Q: What does DD-PBE0 give for low-density amorphous InGaZnO4 (4.75 g/cm³) containing one interstitial O2 molecule (remark: a learned potential made the glass; not checked against measurements, and a related check on crystals missed)?
A: The spread (standard deviation) of the effective U across sites neighbouring voids is 0.30 eV.